AuPd4Sc5 (space group P4/mmm), (101) surface, t_film = 12.8 Å
functional: hybrid DFT (HSE06)
calculated band gap: 0.0 eV